Computed values

We ran r²SCAN on Fe3Co7 (R-3m) and found that its E_f is -0.1 eV per atom.